Calculated properties

We ran r²SCAN on r²SCAN+rVV10 geometries on a Cl atom (in Cl3HHfInO2; bonded to Hf; accepting 2 H bonds from O) of the adsorbed product of the step In-O-H* + HfCl4 → In-O-HfCl3* + HCl (earlier: InMe3 binds at O-H and loses Me as CH4, then H2O replaces the grafted group's Me with OH, releasing CH4 (twice)) on low-cristobalite SiO₂ (101) facet terminated by single silanols at 4.9/nm² (coverage 0.61 × 10¹⁴ cm⁻²) (remark: the product may have lower forms) and found that its Cl Bader charge (ground state) is -0.69 e, its Bader charge on Cl in the core-hole state, including the charge of the hole is 0.05 e and its Bader electron gain ΔN of the adsorbate in response to core ionization (overestimates the transferred charge) is 0.13.
When the reaction HF(g) → F(surface) + 1/2 H2(g) on F adsorbed on clean Ge(100)-p(2×2) with tilted dimers, 12.5 atoms/nm² (in-plane supercell area: 1.28 nm2) is calculated with HSE06//r²SCAN+rVV10 (remark: r2SCAN+rVV10 missed its lab check on metals; a rebuilt layer, which a real surface needn't reach), the mean reaction energy between zero coverage and this coverage is -0.52 eV.
When the gas-phase dissociation Ta(OEt)5 → Ta(OEt)4 + OEt is calculated with r²SCAN-D4//ωB97X-D3(BJ) (remark: not checked against measurements; a structure keeps a stray imaginary mode), the bond strength (BDE, 0 K) is 4.32 eV.
When initially bare Si0.5Ge0.5(100), with buckled dimers (p(2×2)), after adsorbing 3.3 HF per nm² (1.23 nm² cell) is calculated with r²SCAN+rVV10 (remark: one random arrangement of the alloy; this method missed its lab check on level shifts), the energy of the highest occupied electronic state in the slab's upper half, with the vacuum level at zero is -5.71 eV and the LUMO level of the upper half of the slab relative to vacuum is -4.39 eV.
We ran HSE06 on r²SCAN geometries on a Zn atom (bonded to 4 O at 1.89 to 2.13 Å) (the higher in coupling of 2 such) in amorphous Ga-Zn oxide (Ga:Zn = 1:5) (defect-free, quenched sample 1) (remark: such values missed their lab check; a learned potential made the glass) and found that its C_Q (e²qQ/h) of ⁶⁷Zn is 34.9 MHz.
When the elementary step C₂H₆* + * → C₂H₅* + H* on Ru(101̄1) is calculated with RPBE//rev-vdW-DF2 (remark: not checked against measurements), the reaction energy E_rxn, non-interacting separate adsorbates is -0.14 eV.
We ran HSE06 on r²SCAN geometries on a Zn atom (bonded to 4 O at 1.92 to 2.02 Å) in reduced-density amorphous InGaZnO₄ (ρ = 5.53 g cm⁻³) (pristine structure from quench run 6) (remark: such values missed their lab check; a learned potential made the glass) and found that its C_Q (e²qQ/h) of ⁶⁷Zn is 21.3 MHz.
When C trapped at a vacancy of Ti in Ti2N [P42/mnm] (C next to 6 Ti and 1 N) is calculated with r2SCAN meta-GGA (remark: not checked against measurements; the lowest interstitial has a host atom off its site, which may take a high barrier to reach; in the undisturbed crystal it would dissolve less, bind to vacancies much more strongly and perhaps move faster), the binding energy of interstitial carbon to the vacancy excluding ZPE (positive for attraction) is 0.15 eV and the E_b of interstitial C to the vacancy (with ZPE, E_b > 0 for attraction) is 0.15 eV.